Simulation summary

tetragonal Ni₂CuIn (P4/mmm) by DFT-PBEsol -> incompressibility 164 GPa
monoclinic Bi₂Sb₂SSeTe₄ (Cm) by r2SCAN+D3(BJ) (remark: without LO-TO splitting) -> highest optical phonon frequency at Γ 220 cm-1
orthorhombic Zr₂TiCu₂In₃ (Amm2) by DFT-PBEsol -> net magnetization 0.04 μB per atom
tetragonal CuPt (P4/nmm) by DFT (r2SCAN) -> formation energy from the elements -0.11 eV per atom
tetragonal BeAg₂GeS₄ (I4̄) by DFT (r2SCAN) (remark: without LO-TO splitting) -> highest optical phonon frequency at Γ 512 cm-1
Si3As4 (P63/m) by DFT (r2SCAN) -> V/N 24.8 Å3/atom
triclinic Hg₂SbI₂ (P1̄) by rVV10 -> harmonic mean of the directional hole effective masses 0.500 mₑ, GH 6.97 GPa, Hill-averaged Young's modulus 18.53 GPa, ν_VRH 0.330
tetragonal In₄NAs₂Sb (I4̄) by DFT (r2SCAN) -> lowest zone-center optical phonon frequency (negative if imaginary) 52.85 cm-1
tetragonal Pt₅GaP (P4/mmm), -3% strain applied along the [110] axis by hybrid DFT (HSE06) -> V/N 14.7 Å3/atom
orthorhombic TiCrRu₅Ir (Amm2), at a pressure of 4 GPa by DFT-PBEsol -> V/N 13.3 Å3/atom
Y2ScAg3 (P4/mmm), on the lattice of Y2ScCu3 by DFT (r2SCAN) -> DOS near EF (about ±0.2 eV) 0.572 states/eV per atom, ħω_p (directional average) 5.246 eV, in-plane Drude plasma frequency 5.458 eV, c-axis Drude plasma frequency 4.793 eV, direction-averaged resistivity scaling figure of merit (ρ0λ) 11.06 10⁻¹⁶ Ω m², product of resistivity and electron mean free path in the ab plane 10.33 10⁻¹⁶ Ω m²
monoclinic In₄TeS₃ (Pm) by DFT-PBEsol (remark: doubtful) -> one-third of the trace of the high-frequency dielectric tensor 12.87, polarization-averaged long-wavelength refractive index 3.587
rhombohedral ZnSiAs₂ (R3m), at a pressure of 1.5 GPa by DFT-PBEsol -> lowest zone-center optical phonon frequency (negative if imaginary) 59.38 cm-1
tetragonal Be₂SnGeAs₄ (I4̄), (001) in-plane biaxial strain of +1% by PET-OMat-S (machine-learned potential) (remark: without LO-TO splitting) -> highest optical phonon frequency at Γ 526 cm-1
monoclinic Ni₄InSb (C2/m) by AM05 -> DOS near EF (about ±0.2 eV) 0.657 states/eV per atom
tetragonal BaNiSn₃ (I4mm), (001) in-plane biaxial strain of +2% by DFT-PBEsol -> lowest zone-center optical phonon frequency (negative if imaginary) 75.47 cm-1
hexagonal NaBeAs (P6̄m2) by DFT-PBEsol (remark: doubtful) -> effective mass of electrons 0.38 mₑ
tetragonal NbPO₅ (P4/nmm), under biaxial strain of +1.6% in the (100) plane, other dimensions fixed by SevenNet-0+D3(BJ) (machine-learned potential) -> lowest zone-center optical phonon frequency (negative if imaginary) 47.78 cm-1
Zr3TaC2N2 (R-3m), +3% biaxial strain in the (0001) plane by SCAN+rVV10 -> DOS near EF (about ±0.2 eV) 0.297 states/eV per atom, strain energy per atom 33.39 meV per atom, half-trace of the in-plane stress tensor (compression negative) 14.73 GPa
monoclinic Pb₄Cd₂S₃Se₃ (C2/m), +2.25% strain applied along the [010] axis by DFT (r2SCAN) -> V/N 26.1 Å3/atom
hexagonal Ti₂Ge (P6̄2m) by vdW-DF-cx -> DOS near EF (about ±0.2 eV) 0.609 states/eV per atom
tetragonal PtNiCu₂ (I4/mmm) by r2SCAN+rVV10 (remark: doubtful) -> mean Fermi velocity ⟨vF⟩ 3.246 10⁵ m/s
tetragonal MgTiIrPt (I4̄m2) by OFR2 -> DOS near EF (about ±0.2 eV) 0.290 states/eV per atom, mean Fermi velocity ⟨vF⟩ 6.343 10⁵ m/s
tetragonal TiTaMg₂ (P4/mmm) by MACE-MPA-0 (machine-learned potential) -> elastic modulus C11 160.2 GPa, elastic modulus C12 39.28 GPa, elastic modulus C13 54.33 GPa, elastic modulus C33 116.8 GPa, elastic modulus C44 60.34 GPa
orthorhombic BaSrZr₂O₆ (Imm2), in the unit cell of BaSrPb₂O₆ by DFT-PBEsol -> lowest zone-center optical phonon frequency (negative if imaginary) -45.87 cm-1
triclinic CuAgAl₂S₂Se₂ (P1) by PBEsol0 -> computed band gap 3.17 eV
tetragonal TiSn (I4/mmm) by rev-vdW-DF2 -> computed band gap 0.00 eV
rhombohedral BaMgSe₂O₆ (R3̄) by hybrid DFT (HSE06) -> density 4.590 g/cm3, mean NN distance 1.854 angstrom, a 5.446 angstrom, length of lattice vector c 17.56 angstrom, average distance from the Mg site to its 6 nearest neighbors 2.120 angstrom
rhombohedral K₅AuAs₂ (R3̄m) by DFT (LDA) -> computed minimum vertical band gap 0.695 eV
cubic LiTcF₆ (Fm3̄m) by rSCAN -> DOS near EF (about ±0.2 eV) 1.669 states/eV per atom
orthorhombic BiAs₃S₆ (Pmc2₁) by rVV10 -> formation energy from the elements -0.28 eV per atom
cubic ScCuIn (F4̄3m) by MS-PBEl -> formation energy from the elements -0.32 eV per atom